Within DFT (PBE), GeSiCSn [P3m1] is found to have a unit-cell edge length a of 3.766 Å, a cell parameter along the c axis of 12.40 Å, a calculated density of 5.046 g/cc and an average nearest-neighbor distance of 2.196 Å.
Within DFT (PBEsol), Li3Cu4NbO8 [C2/m, No. 12] is found to have a unit-cell edge length a of 10.84 Å, a unit cell dimension b of 5.655 Å, a cell parameter along the c axis of 5.830 Å, a calculated density of 5.386 g/cc, an average nearest-neighbor distance of 1.986 Å and a β (conventional cell) of 121.2 degrees.
NaCl-type mercuric sulfide was studied in DFT (PBE), where its unit-cell edge length a equals 5.576 Å, its calculated density equals 8.914 g/cc, its average nearest-neighbor distance equals 2.788 Å, its smallest first-neighbour distance of mercury equals 2.788 Å and its longest Hg bond length in the first coordination shell equals 2.788 Å. In experiments on HgS (phase not stated), the density is 7.73 g/cm³.
Within DFT (PBEsol), Li3Ag2F5 [Immm, No. 71] (+1.6% equibiaxial strain in (001)) is found to have a unit-cell edge length a of 2.919 Å, a unit cell dimension b of 4.468 Å, a cell parameter along the c axis of 16.35 Å, a calculated density of 5.163 g/cc, an average nearest-neighbor distance of 2.055 Å and a smallest first-neighbour distance of silver of 2.335 Å.